{"compound": "wurtzite Zn0.67Mg0.33O with Sn on 4.17% of the cation sites and compensating vacancies on 4.17% of the cation sites", "system": "stress-free, one quasi-random Zn28Mg16Sn2O48 cell", "method": "r²SCAN+rVV10", "remark": "this method missed its lab check", "optical permittivity perpendicular to c": 3.64, "optical permittivity along c": 3.73}
{"compound": "wurtzite AlN with 16.7% La on the cation sublattice, the La atoms occupying only every other basal plane", "system": "stress-free, Al40La8N48 cell", "method": "LDA", "remark": "the same calculation in r2SCAN+rVV10 missed its lab check", "optical permittivity perpendicular to c": 5.73, "optical permittivity along c": 5.54}
{"compound": "AlN (wurtzite), Si content 6.25% of cation sites, compensating cation vacancies 2.08% of cation sites", "system": "(0001) film at +2% biaxial strain, one quasi-random Al44Si3N48 cell", "method": "r2SCAN", "remark": "the same calculation in r2SCAN+rVV10 missed its lab check", "optical permittivity perpendicular to c": 4.25, "optical permittivity along c": 4.39}
{"compound": "wz-ZnO with a cation-site Be concentration of 33.3%", "system": "stress-free, one quasi-random Zn32Be16O48 cell", "method": "r²SCAN+rVV10", "remark": "this method missed its lab check", "optical permittivity perpendicular to c": 3.75, "optical permittivity along c": 3.83}